Computed values

With PBEsol, we obtain for Sc2Co3Sn2 in Cm a volume of 16.0 Å^3/atom. Calculations on an antimony-for-arsenic substitution (Sb_{As}) (next to 6 Ti) in TiNbCAs in P-6m2 (substituted fraction x = 1/8) with MACE-MPA-0 (machine-learned potential) yield an energy of substitution of 0.88 eV. With SevenNet-l3i5 (machine-learned potential), we obtain for Ba3Ta2TiO9 in P-3m1 a volume of 13.9 Å^3/atom. With r²SCAN, we obtain for As substituting for S (site 1 of 2) in SnHgS2 in P3m1 (1 in 18) an energy of substitution of 1.60 eV. With r²SCAN, we obtain for a neutral hydrogen interstitial defect (H_{i}) in YIr3 in C2/m (36 atoms per supercell) a DOS near E_F (about ±0.4 eV) of 0.802 states/eV per atom. With v2-sregTM, we obtain for a chlorine-for-nitrogen substitution (Cl_{N}) (site 2 of 7) in HfZr5TiN7 in Cm (substituted fraction x = 1/21) a DOS near E_F (about ±0.4 eV) of 0.359 states/eV per atom. Calculations on Y3ScAg2 in P4/mmm with r²SCAN yield a DOS near E_F (about ±0.2 eV) of 0.972 states/eV per atom. With HSE06, we obtain for ordered Mg0.25Hg0.25Zn0.5Te in R3m a theoretical largest E_g near the Fermi energy of 1.336 eV and a theoretical HOMO-LUMO energy gap ΔE_HL of 1.336 eV. With r²SCAN, we obtain for neutral tellurium on the silver site (Te_{Ag}) in Ag2HgSnTe4 in I-42m (32-atom cell, μ_i = μ_i(pure element)) (remark: doubtful) a formation enthalpy of 1.33 eV. With PBEsol, we obtain for a slab cut parallel to the (010) plane of Mg2CuNiGe2 (thickness ≈ 12 Å, indexed as {001} in the underlying tetragonal cell, Zn substituted for the outermost Mg) a DOS near E_F (about ±0.2 eV) of 0.473 states/eV per atom. Calculations on a tellurium-for-arsenic substitution (Te_{As}) (site 4 of 4) in ordered In0.875Ga0.125As0.5Sb0.5 in Pm (substituted fraction x = 1/8) with PBEsol (remark: doubtful) yield an energy of substitution of -0.01 eV. Calculations on RbCaCl3(1 0 0) surface in P4/mbm (7.4 Å thin film) with PET-MAD-S 1.6 (machine-learned potential) yield a specific surface energy of 0.28 J m⁻². Calculations on ordered In0.5Al0.5P0.5Sb0.5(11-20) surface in R3m (8.4 Å thin film) with HSEsol+SOC yield an E_vac − E_VBM of 5.21 eV. Calculations on Ag2HgSiSeTe3(0 1 0) surface in Cm (4.4 Å thin film) with HSE06 yield an E_vac − E_VBM of 5.59 eV. Calculations on rhombohedral BaBiO3(11-20) surface (12.4 Å thin film) with HSE06 yield an E_vac − E_VBM of 5.43 eV. With r²SCAN+SOC, we obtain for neutral interstitial carbon (C_{i}) in Zr4InSiC2 in P-6m2 (32 atoms per supercell) a DOS near E_F (about ±0.4 eV) of 0.328 states/eV per atom.